First-principles data

formula  space group  functional  formation energy [eV per atom]
Cd2MnWO6  Fm-3m  PBE+U  -1.64